First-principles data

[DFT (r2SCAN)] ZnCd3Te4 in No. 215: calculated density = 5.661 g cm⁻³, average distance from each atom to its closest neighbor = 2.733 angstrom, lattice parameter a = 6.446 angstrom, mean nearest-neighbour (NN) distance of cadmium for a coordination number of 4 = 2.833 angstrom, mean nearest-neighbour (NN) distance of zinc for a coordination number of 4 = 2.672 angstrom
[hybrid DFT (HSE06)] LaSnSbS6 in No. 149: theoretical minimum direct band gap = 1.992 eV, hole effective mass (harmonic mean over directions) = 1.400 m_e
[PET-OMat-S (machine-learned potential)] Au2InSn7 in P1: transverse elastic wave velocity in the polycrystal = 1.165 km s⁻¹, θD from elastic constants = 131.9 K
[DFT (PBEsol)] In4Pd4BiSb3 in No. 215: formation enthalpy = -0.35 eV per atom
[DFT (PBEsol)] Ag4S5O in C2 (remark: doubtful: the cell and its end members may not have kept one structure): mixing energy relative to Ag2O3 and Ag2S3 in the Fdd2 structure = 18.84 meV per atom
[PBEsol+D3(BJ)] Rb2TeF4Br2 in No. 139 (remark: doubtful: it includes the strain energy of another functional's geometry): formation enthalpy = -2.07 eV per atom
[LDA+U] MgWO4 in No. 88: theoretical VBM–CBM gap = 2.90 eV [measured: MgWO4 (wolframite, P2/c): band gap = 4.06 eV (direct, optical absorption)]
[DFT (r2SCAN)] CuGa2Te4 in No. 111: formation enthalpy = -0.30 eV per atom
[hybrid DFT (HSE06)] CaMgAu2 in No. 12: theoretical VBM–CBM gap = 0.00 eV
[DFT (PBEsol)] Ca2LaNbO6 in No. 146, biaxial ε∥ = +1%, (0001) plane (remark: without LO-TO splitting): ω_max(Γ) = 707 cm^-1
[MS-B86bl] CdSe in R3m: theoretical VBM–CBM gap = 0.87 eV [measured: CdSe (P63mc): band gap = 1.8 eV (0 K)]
[PET-OMAD-S (machine-learned potential)] Au2HgSnSeTe3 in No. 8: formation enthalpy = -0.05 eV per atom